interstitial H near the interface of SiO2 on the polar faces of 4H-SiC, 3.1 Å into the amorphous SiO2 from interface 2, the C face, (000-1), of 4H-SiC against SiO2, bonded to 1 O at charge +1, bonded to 1 O at charge -1 by DFT-r2SCAN (remark: one site in one model; one charge is only metastable; its rebonding leaves an atom further out short of a bond; the H stays a proton, with its electrons on the stack's own atoms; the same calculation in HSE06 missed its lab check) -> trap energy ET − EV for the +1/0 transition, with EV of 4H-SiC -0.10 eV